First-principles data

[r2SCAN+D3(BJ)] 2H-vanadium(IV) selenide, neutral Se_i, supercell of 24 atoms: maximum atomic displacement in the host lattice = 0.258 Å
[HSE06 hybrid DFT] Mg2S3Se3Zn4 (No. 6), neutral Zn_i, supercell of 24 atoms: maximum atomic displacement in the host lattice = 0.399 Å
[r2SCAN meta-GGA] Y2Sc2CSb2 (I4/mmm), neutral Sb-on-Y antisite, 35-atom cell: maximum atomic displacement in the host lattice = 0.170 Å
[r2SCAN meta-GGA] Pt9ScTi2 (No. 123), neutral B_i, supercell of 24 atoms: maximum atomic displacement in the host lattice = 0.138 Å
[r2SCAN meta-GGA] Fe14CoPt (Pm-3m), neutral Fe vacancy (site 2 of 3), 32-atom cell: maximum atomic displacement in the host lattice = 0.100 Å
[r2SCAN meta-GGA] Al7As4InP4 (No. 6), neutral As_i, supercell of 32 atoms: maximum atomic displacement in the host lattice = 1.307 Å
[r2SCAN meta-GGA] BaBiFeLaO6 (No. 8), neutral H_i, supercell of 30 atoms: maximum atomic displacement in the host lattice = 0.360 Å
[r2SCAN meta-GGA] magnesium metavanadate (No. 12), neutral O_i, supercell of 27 atoms: maximum atomic displacement in the host lattice = 0.825 Å
[r2SCAN meta-GGA] Ba2MgZn3Al4 (P-4m2), neutral Al interstitial, 30-atom cell: maximum atomic displacement in the host lattice = 3.198 Å
[r2SCAN meta-GGA] Al6Ir3Rh (No. 156), neutral V_Al (site 1 of 6), supercell of 30 atoms: maximum atomic displacement in the host lattice = 0.088 Å
[r2SCAN meta-GGA] BiLa2O5 (No. 5), neutral O_i, supercell of 32 atoms: maximum atomic displacement in the host lattice = 1.958 Å
[r2SCAN meta-GGA] Sc2PAs (P4/mmm), neutral H interstitial, 32-atom cell: maximum atomic displacement in the host lattice = 0.109 Å
[r2SCAN meta-GGA] In6O12Re (No. 148), neutral Cu_i, supercell of 38 atoms: maximum atomic displacement in the host lattice = 0.362 Å
[DFT (PBEsol)] BaSe2Te (No. 15), neutral Te_Se, supercell of 32 atoms: maximum atomic displacement in the host lattice = 0.151 Å
[r2SCAN meta-GGA] C3MoSi2 (No. 186), neutral Cu_i, supercell of 48 atoms: maximum atomic displacement in the host lattice = 0.183 Å
[r2SCAN meta-GGA] Cu2GeS4Sr (No. 154), neutral H_i, supercell of 24 atoms: maximum atomic displacement in the host lattice = 1.018 Å
[r2SCAN meta-GGA] Ge4Rh6Zr (No. 187), neutral C_i, supercell of 33 atoms: maximum atomic displacement in the host lattice = 0.293 Å
[r2SCAN meta-GGA] Zr3Ti3NiSb2 (P31m), neutral Sb-on-Ti antisite, 27-atom cell: maximum atomic displacement in the host lattice = 0.254 Å
[r2SCAN meta-GGA] TiNbF6 (Fm-3m), neutral Ti interstitial, 32-atom cell: maximum atomic displacement in the host lattice = 0.196 Å
[r2SCAN meta-GGA] BiCa5Si2 (No. 69), neutral V_Si, supercell of 32 atoms: maximum atomic displacement in the host lattice = 0.160 Å
[HSE06 hybrid DFT] Zn6S5Se (Cm), neutral H interstitial, 36-atom cell: maximum atomic displacement in the host lattice = 0.570 Å
[r2SCAN meta-GGA] ordered Cd0.75Zn0.25Se (No. 215), neutral Zn_i, supercell of 32 atoms: maximum atomic displacement in the host lattice = 0.164 Å
[DFT (PBEsol)] F6FrOs (No. 148), neutral F_i, supercell of 24 atoms: maximum atomic displacement in the host lattice = 0.726 Å
[r2SCAN meta-GGA] Ga6NP5 (No. 21), neutral O_i, supercell of 24 atoms: maximum atomic displacement in the host lattice = 0.441 Å
[r2SCAN meta-GGA] rock salt yttrium monoselenide, neutral H_i, supercell of 32 atoms: maximum atomic displacement in the host lattice = 0.228 Å
[HSE06 hybrid DFT] O6PbSrTi2 (No. 12), neutral V_O (site 1 of 6), supercell of 40 atoms: maximum atomic displacement in the host lattice = 0.201 Å
[r2SCAN meta-GGA] Fe14GaMn (No. 65), neutral V_Fe (site 6 of 6), supercell of 32 atoms: maximum atomic displacement in the host lattice = 0.262 Å
[r2SCAN meta-GGA] Co2In3 (P-3m1), neutral In vacancy (11-fold site), 30-atom cell (remark: doubtful: the cells may differ in a second way, such as a distortion that only some of them made, so their differences needn't come from the stated change): maximum atomic displacement in the host lattice = 0.576 Å
[r2SCAN meta-GGA] Ca2CuIrN (No. 123), neutral Cu_i, supercell of 30 atoms: maximum atomic displacement in the host lattice = 0.798 Å
[r2SCAN meta-GGA] Co3GeY2 (No. 166), neutral C_i, supercell of 24 atoms: maximum atomic displacement in the host lattice = 0.421 Å
[r2SCAN meta-GGA] CsCl-type LaTl (No. 221), neutral B_i, supercell of 32 atoms: maximum atomic displacement in the host lattice = 0.306 Å
[HSE06 hybrid DFT] BaIO6Tl (No. 149), neutral O_i, supercell of 27 atoms: maximum atomic displacement in the host lattice = 0.258 Å